Si(001)-(2×1), otherwise clean, 1 subsurface C atom under the site, reaction SiH2* → SiH* + H* (decomposition of an adsorbed fragment; the group's H moves to a surface Si atom that is two bonds from its site) bridging the two atoms of one dimer (Si and Si), 2.36 nm² simulation cell | RPBE//r²SCAN+rVV10 (remark: not checked against measurements) | reaction energy -0.42 eV
the reaction CHCCC* → CHC* + C2* on Mo(321) | optB88-vdW//rev-vdW-DF2 (remark: not checked against measurements) | reaction energy (each species adsorbed separately) -0.83 eV
H-terminated Si(100)-(2×1) (one H per dimer atom), etch step (*Si)SiBr3 + HBr(g) → *SiH + SiBr4(g) (HBr breaking the last Si-Si back bond; once the site has reacted with 2 HBr), lateral cell size: 1.18 nm² | rev-vdW-DF2//r²SCAN+rVV10 (remark: not checked against measurements; may include the relief of strain in an etched pit) | reaction energy (from the separated reactants to the separated products) -0.70 eV | reaction energy (from the separated reactants to the adsorbed products, before desorption) -1.17 eV | desorption energy of the gaseous product 0.47 eV
a-SnO2, reaction Sn-O + HF → Sn-F + H-O of one molecule with one Sn-O bond, single typical site: bond length 2.25 Å, Sn under attack with 6 O neighbors, departing O with 3 Sn neighbors and angles to the bond of 106° and 118° | rev-vdW-DF2 on r²SCAN+rVV10 geometries (remark: the same calculation in r2SCAN+rVV10 missed its lab check on reaction energies; a learned potential made the glass; other bonds change too; the search is unsure in glasses with a metal; the molecule splits at another bond first) | reaction energy (from the free gas and the empty glass, negative if favourable) 0.93 eV
β-Si3N4(0001) with mixed NH2 (6.0 per nm²) and NH (6.0 per nm²) termination, reaction N-H* + N-SiH(NMe2)2* → (N)2SiH(NMe2)* + HNMe2 (later ligand exchange; following N-H* + SiH(NMe2)3 → N-SiH(NMe2)2* + HNMe2; the grafted Si is bonded to one NH of the surface), 1.50 nm² simulation cell | r²SCAN+rVV10 (remark: not checked against measurements) | reaction energy (to the separated products, at the best site found) 0.93 eV
Ru(0001) (clean surface), reaction HfCpCl3 → Hf(C5H5)Cl2* + Cl* (HfCpCl3 = trichloro(cyclopentadienyl)hafnium), 1.01 nm² periodic slab model | RPBE//r²SCAN+rVV10 (remark: not checked against measurements) | reaction energy (from the separated reactants to the adsorbed products) -0.54 eV
CH3* → CH2* + H* on the Al-terminated θ-CuAl2(001) surface | RPBE//rev-vdW-DF2 (remark: not checked against measurements) | reaction energy (each species adsorbed separately) 0.11 eV
amorphous HfO2 with 6.7 OH per 100 Å² of surface, reaction O-H* + HfCp2Me2 → O-Hf(C5H5)2Me* + CH4 (HfCp2Me2 = bis(cyclopentadienyl)dimethylhafnium) at a full inhibitor layer of acetylacetone (enol) (bound by Hacac + OH* → C5H7O2* + H2O; 3.3 per nm²), 1.19 nm² periodic slab model | r²SCAN+rVV10 (remark: not checked against measurements; a surface atom is drawn up, over an unknown barrier; one patch of a glass that a learned potential made) | reaction energy (from the separated reactants to the separated products) -0.16 eV
clean (001) surface of C54-TiSi2, reaction EtOH → C2H5O* + H* (by C-H scission, with further changes of bonds; EtOH = ethanol), 1.57 nm² periodic slab model | rev-vdW-DF2//r²SCAN+rVV10 (remark: not checked against measurements; other bonds change too; the slab has a lower form) | reaction energy (from the separated reactants to the adsorbed products) -0.10 eV
Al(CH3)3(a) → Al(CH3)2(a) + CH3(a) at the Al-terminated Al3Ta(110) surface | RPBE//rev-vdW-DF2 (remark: this method puts whole depositions too far uphill) | reaction energy (each species adsorbed separately) 0.01 eV
CCC* dissociation into C2* and C* on the Co/Si-terminated CoSi(100) surface | RPBE//rev-vdW-DF2 (remark: not checked against measurements; the surface itself rearranges) | reaction energy (each species adsorbed separately) 0.76 eV
amorphous Al2O3 with 7.2 OH per 100 Å² of surface, reaction O-H* + MoF6 → O-MoF5* + HF at a full inhibitor layer of ethanol (bound by EtOH + OH* → C2H5O* + H2O; 5.4 per nm²), 1.11 nm² periodic slab model | rev-vdW-DF2//r²SCAN+rVV10 (remark: not checked against measurements; one patch of a glass that a learned potential made; the slab has a lower form) | reaction energy (from the separated reactants to the separated products) -0.21 eV
SiH3(a) → SiH2(a) + H(a) on Ti5Si3(0001)-Si/Ti | RPBE//rev-vdW-DF2 (remark: not checked against measurements; the program warned about an electronic state; its magnetic state may differ from rev-vdW-DF2's) | reaction energy (each species adsorbed separately) -0.50 eV
amorphous TiO2 with 4.1 OH per 100 Å² of surface, reaction O-H* + MoCl5 → O-MoCl4* + HCl at a full inhibitor layer of ethanol (bound by EtOH + OH* → C2H5O* + H2O; 4.1 per nm²), less one molecule per cell,, 1.46 nm² periodic slab model | rev-vdW-DF2//r²SCAN+rVV10 (remark: not checked against measurements; one patch of a glass that a learned potential made; other bonds change too) | reaction energy (from the separated reactants to the separated products) 0.14 eV
amorphous MoO3 slab with a surface OH density of 4.1 per nm², modeling the native oxide on molybdenum, reaction HfCp2Me2 → Hf(C5H5)2Me* + Me* (HfCp2Me2 = bis(cyclopentadienyl)dimethylhafnium), 1.46 nm² periodic slab model | ωB97M-V//r²SCAN+rVV10 (remark: not checked against measurements; one patch of a glass that a learned potential made) | reaction energy (from the separated reactants to the adsorbed products) -2.09 eV
Ti(NH)F3(a) → TiNF3(a) + H(a) on TiN(100)-N/Ti | r²SCAN+rVV10//rev-vdW-DF2 (remark: this method puts whole depositions too far uphill) | reaction energy (each species adsorbed separately) 0.77 eV
adsorbed acetylacetonate decomposing to CH3CCHC(CH3)O* + O* on an Al/Rh-terminated RhAl(110) slab, acac: acetylacetonate | r²SCAN+rVV10//rev-vdW-DF2 (remark: not checked against measurements) | reaction energy (each species adsorbed separately) -0.17 eV
the reaction CH2C(OH)CHCO* → CH2C(O)CHCO* + H* on Rh(111) | r²SCAN+rVV10//rev-vdW-DF2 (remark: not checked against measurements; the slab's lower magnetic state isn't used) | reaction energy (each species adsorbed separately) -0.29 eV
hydroxylated wz-ZnO(0001) slab with a bridging OH surface density of 5.6 nm⁻², reaction SiMe3(NMe2) → SiMe3* + NMe2* (SiMe3(NMe2) = (dimethylamino)trimethylsilane), 1.08 nm² periodic slab model | r²SCAN+rVV10 (remark: not checked against measurements; other bonds change too; the polar slab has an unscreened field) | reaction energy (from the separated reactants to the adsorbed products, with the surface annealed) -1.89 eV
CHCHCCH* decomposition to C2H2* + CHC* on an Si-terminated IrSi(011) slab with axes labelled so that b < a < c | RPBE//rev-vdW-DF2 (remark: not checked against measurements) | reaction energy (each species adsorbed separately) 0.98 eV
COH* dissociation into OH* and C* on the Al/Ni-terminated NiAl(110) surface | rev-vdW-DF2 (remark: not checked against measurements) | reaction energy (each species adsorbed separately) -0.91 eV
step Al(Me-amd)Cl2_ads → Al(Me-amd)Cl_ads + Cl_ads over Al/Ir-terminated IrAl(110), Me-amd: N,N'-dimethylacetamidinate | optB88-vdW//rev-vdW-DF2 (remark: this method puts whole depositions too far uphill) | reaction energy (each species adsorbed separately) 0.19 eV
the reaction SiH2* → SiH* + H* on Si-terminated TaSi2(10-12) | rev-vdW-DF2 (remark: not checked against measurements) | reaction energy (each species adsorbed separately) -0.23 eV
clean Cu(110) slab, etch step HBr(g) → Br (on 2 Cu) + H (on 3 Cu) (HBr breaking its H-Br bond), in-plane supercell area: 1.08 nm2 | r²SCAN+rVV10 (remark: not checked against measurements) | reaction energy (from the separated reactants to the product) -2.16 eV